Calculated properties

formula	symmetry	case	theory	remark	result
D022 TaPd₃	#139	after r2SCAN structural relaxation	PBEsol + Boltzmann transport with a constant relaxation time	the same calculation in r2SCAN missed its lab check on Hall coefficients for a constant mean free path	initial slope dρ_H/dB of the ordinary Hall resistivity for B ∥ a at 295 K (negative if electron-like) 2.34 ×10⁻¹⁰ m³/C; ordinary Hall coefficient R0 in the low-field limit (T = 295 K, H ∥ c, negative for electrons) 4.15 ×10⁻¹⁰ m³/C; orientationally averaged weak-field ordinary Hall coefficient at 295 K 2.94 ×10⁻¹⁰ m³/C
Ga-doped m-ZrO₂ (P21/c), 12.5 cat% Ga, with 3.12% compensating O vacancies	-	epitaxial constraint: polar phase (001), biaxial strain 0%, orientation of lowest energy for this phase, 1 SQS, Zr₂₈Ga₄O₆₂	r²SCAN+rVV10	-	mean Born dynamical charge of Ga 3.60 e; mean Born dynamical charge of Zr 5.22 e; mean Born dynamical charge of O -2.59 e
gaseous Co(dmamp)2	-	dmamp: 1-dimethylamino-2-methyl-2-propoxo	PBE0-D3(BJ)	-	central-atom-to-ligand Co-O distance 1.816 Å; central-atom-to-ligand Co-N distance 1.968 Å; IAO atomic charge at the Co centre 0.93 e; net Bader charge on the Co center 1.06 e
the aqueous cleavage of the Si-N bond of Si(NH2)2(OH)-NHSiH3 (a cluster model of silicon nitride) by NH2OH (by its O)	-	3 further explicit waters, etchant at 1 mol/L, associative path	PBE0-D3(BJ)/SMD//B3LYP-D4	this method missed its lab check; the change with temperature is unreliable; probably overstates the barrier, as another protonated group would leave first; ωB97M-V's Si-N barriers are far below those from measured etch rates	common logarithm of the transition-state theory (TST) rate per bond per second in 1 molar etchant at 80 °C 3.1
unsupported (101) nanosheet comprising 5 cationic layers of t-ZrO₂ (P42/nmc)	-	indexed in a 3.6 × 3.6 × 5.2 Å basis, double-sided HCl adsorption, 3 per side per 45 Å² cell	r²SCAN+rVV10	not checked against measurements; sensitive to the arrangement of H	absolute vacuum-level difference between the two surfaces 0.00 eV; ionization energy shift with respect to the bare film (referenced to the bulk band edge, average of both faces) 0.88 eV
amorphous Ga-Zn-O with Ga:Zn = 2:1	-	Zn atom (neighbours O at 1.90, 1.95 and 2.04 Å; H at 1.79 Å; nearest metal Zn at 2.80 Å; 1.79 Å from the defect) at interstitial H (charge 0; as H on metal; nearest metals Zn at 1.7 Å, Zn at 1.8 Å, Zn at 2.1 Å, Ga at 3.3 Å and Ga at 3.5 Å)	LAK on r²SCAN geometries	a learned potential made the glass; the isotropic part lacks core polarization; this form is never the stable one in HSE06	isotropic HFCC of ⁶⁷Zn -21.9 MHz; zinc-67 principal hyperfine parameter A of smallest magnitude -11.4 MHz; zinc-67 principal hyperfine parameter A of intermediate magnitude -26.5 MHz; ⁶⁷Zn hyperfine principal value (largest in magnitude) -27.7 MHz
*CF₃C(O)₂CC(CF₃)O → *CF₃C(O)CC(CF₃)O + *O over Rh(211)	-	-	harmonic transition-state theory on RPBE//rev-vdW-DF2	-	log10 of the forward rate constant in s⁻¹ at 200 °C 10.5; log10 of the forward rate constant in s⁻¹ at 300 °C 11.0; log10 of the forward rate constant in s⁻¹ at 400 °C 11.3; log10 kb (s⁻¹ per site, unit coverages) at 300 °C 4.1
Lu₂Zn₁₇	#166	after r2SCAN structural relaxation	hybrid DFT (HSE06)	-	ρ₀λ product along a (constant mean free path approximation) 19.9 ×10⁻¹⁶ Ω m²; c-axis ρ₀λ figure of merit in the constant-mean-free-path approximation 18.7 ×10⁻¹⁶ Ω m²; ρλ product (constant mean free path, from the direction-averaged conductivity) 19.5 ×10⁻¹⁶ Ω m²
clean W(110) single-crystal surface	-	ordered monolayer of the phosphonic acid C4H11O3P (R-PO(OH)2 → RPO3H* + ½ H2, R = butyl)	r²SCAN+rVV10 on rev-vdW-DF2 geometries	not checked against measurements; a small difference, which magnifies errors	ΔE_rxn per additional molecule for a coverage change from 3.54 to 4.04 nm⁻² (exothermic if negative) -3.6 eV; ΔE_rxn per additional molecule for a coverage change from 4.04 to 4.72 nm⁻² (exothermic if negative) -4.1 eV
decomposition of surface-bound W(CO)₅ to surface-bound W(CO)₄ and CO on silicon-terminated tetragonal WSi₂(112)	-	-	optB88-vdW//rev-vdW-DF2	the same calculation in rev-vdW-DF2 missed its lab check	activation energy from the adsorbed reactant 0.68 eV
the reaction Mo(Cp)* + H* → Mo* + CpH* on Mo/Si-terminated tetragonal MoSi2(110)	-	-	optB88-vdW//rev-vdW-DF2	this method puts whole depositions too far uphill	reaction energy at infinite separation of the adsorbed species 1.38 eV
gas-phase dissociative ionization e⁻ + Rh(thd)(CO) → Rh(thd)⁺ + CO + 2 e⁻	-	thd: 2,2,6,6-tetramethyl-3,5-heptanedionato	r²SCAN-D4//ωB97X-D3(BJ)	not checked against measurements	thermochemical reaction threshold ΔE(0 K) 9.23 eV